{"compound": "a free-standing (100) film of 6 cation layers cut from antipolar orthorhombic (Pbca) ZrO2", "system": "indexed on a 10.1 × 5.3 × 5.1 Å cell, at +3% biaxial strain, bare", "method": "one-shot HSE06 on r2SCAN+rVV10 orbitals and geometries", "remark": "not checked against measurements", "bulk energy difference ΔE (equally strained parent crystal minus unstrained monoclinic P21/c) [meV per cation]": 140.6}